First-principles data

Within r2SCAN+rVV10, S-covered Cu(100) at a coverage of 11.8 S atoms/nm², starting from the clean surface (1.01 nm² slab cell) (remark: a rebuilt layer, which a real surface needn't reach; from a provisional projection) is found to have a pre-modification mean ICOHP of intact back bonds to Cu for lifted surface Cu coordinated by 2 added S of -1.09 eV and an average ICOHP of the intact back bonds to Cu after modification, for a lifted surface Cu atom bonded to 2 added S of -0.62 eV.